[ωB97X-D3(BJ)] gas-phase reaction of ZrCl4 with CH3C(O)OH to form Zr(CH3C(O)O)Cl3 by proton transfer and HCl elimination: bond length r(Zr–Cl) (reactant 1, reacting bond) = 2.31 Å, Mayer bond order in reactant 1 of the Zr–Cl bond involved in the reaction = 1.12, Hirshfeld charge of Zr in the first reactant = 0.63 e, R_H–O (reacting bond in reactant 2) = 0.97 Å, MBO(H–O) for the reacting bond in the second reactant = 0.95